formula	space group	system	theory	remark	result
ScVGe4	F222, orthorhombic	(010)-plane biaxial strain: +1%, cell clamped out of plane	PET-OMat-S (machine-learned potential)	-	strain energy per atom 2.590 meV atom⁻¹; mean biaxial stress (tension positive) 2.471 GPa
HfTi2Nb2N5	R3m, rhombohedral	-	DFT-PBE	-	E_form -1.4 eV/atom
LuYAl2O6	R32, rhombohedral	-	DFT-PBE	-	theoretical direct band gap 5.265 eV
BaCaFeH6	F-43m, cubic	-	SevenNet-0 (machine-learned potential)	-	atomic volume 12 Å3/atom
BaSrO2	R-3m, rhombohedral	ε_biax = -3% in the (0001) plane	rigid-ion Morse (force field)	-	strain energy per atom 10.35 meV atom⁻¹; mean biaxial stress (tension positive) -3.040 GPa
diplatinum silicide	P6_3/mmc, hexagonal	-	DFT-PBEsol	-	average DOS within approximately ±0.2 eV of the Fermi level 0.413 states/eV per atom
AgInPCl	P-6m2, hexagonal	at 2 GPa	DFT-PBE	-	volumetric change -4.477 %
Mg3CdF8	Cmmm	+1.5% uniaxial strain along [100]	DFT-PBEsol	doubtful	harmonic mean of the directional hole effective masses 1.568 m₀